According to AM05, dicobalt phosphide (Co2P) [Fm-3m, cubic] has a density of electronic states g(E) within roughly 0.4 eV on either side of the Fermi level of 0.744 states/eV per atom.
At the DFT-LDA level, ordered GeS0.25Se1.5Te0.25 [P3m1, trigonal] (on the lattice of Pt4SSe6Te) shows a density of electronic states g(E) within roughly 0.4 eV on either side of the Fermi level of 0.469 states/eV per atom.
According to DFT-LDA, ZrNbC [P-3m1] (at 2.5 GPa) has a density of electronic states g(E) within roughly 0.4 eV on either side of the Fermi level of 0.751 states/eV per atom.
According to AM05, Ti3TaSi4C8 [R3m, rhombohedral] has a density of electronic states g(E) within roughly 0.4 eV on either side of the Fermi level of 0.177 states/eV per atom.
According to HSE06 hybrid DFT, Y6AsP4Bi [C2/m, monoclinic] has a density of electronic states g(E) within roughly 0.4 eV on either side of the Fermi level of 0.080 states/eV per atom.
According to r2SCAN meta-GGA, Cu2Co20FeMn [Amm2, orthorhombic] has a density of electronic states g(E) within roughly 0.4 eV on either side of the Fermi level of 0.711 states/eV per atom, a spin polarisation of the electronic states near the Fermi level of -62.40 % and a maximum local spin moment of 3.393 μ_B.
At the r2SCAN meta-GGA level, VHf3O8 [R-3m, rhombohedral] shows a density of electronic states g(E) within roughly 0.4 eV on either side of the Fermi level of 0.193 states/eV per atom, a spin polarisation of the electronic states near the Fermi level of 99.77 % and a maximum local spin moment of 1.132 μ_B.
In experiments on URh2Si2 (ThCr2Si2 type, I4/mmm), the ordered moment is 1.95 μB (for U). According to DFT-LDA, URh2Si2 [Fmmm] has a density of electronic states g(E) within roughly 0.4 eV on either side of the Fermi level of 1.569 states/eV per atom and a maximum local spin moment of 1.563 μ_B.
At the vdW-DF2 level, Ti4NO [I41md, tetragonal] shows a density of electronic states g(E) within roughly 0.4 eV on either side of the Fermi level of 0.667 states/eV per atom.
According to v2-sregTM, Co8Ru4W2MoNb [I4mm, tetragonal] (at 2.5 GPa) has a density of electronic states g(E) within roughly 0.4 eV on either side of the Fermi level of 0.811 states/eV per atom.
At the vdW-DF-cx level, WTa2N3 [P3, trigonal] (-1.5% biaxial strain in the (0001) plane) shows a density of electronic states g(E) within roughly 0.4 eV on either side of the Fermi level of 0.413 states/eV per atom.
At the GAM level, ordered In1.25Ga0.75NAs [R3m, rhombohedral] shows a density of electronic states g(E) within roughly 0.4 eV on either side of the Fermi level of 0.091 states/eV per atom.